At the r2SCANh level, trigonal lithium lead cobalt hydride LiPbCoH6 [P3m1] shows a calculated Eg^dir of 3.101 eV.